Calculated properties

Compound	Space group	Case	Functional	Result
monoclinic ZrTiN2(010) surface	C2/m	4.7 Å thick film	DFT-PBEsol	theoretical band gap 0.0 eV
trigonal Ba3Al2SnO9	P-3m1	-	DFT-r2SCAN	volume 13 Å³ per atom
Cd7ZnSe5Te3	Pm	As substituting for Se (site 2 of 5), 1 in 10	DFT-r2SCAN	substitution energy 2.0 eV
HfTiMoC2N	Imm2	-	DFT-PBEsol	volume 11 Å³ per atom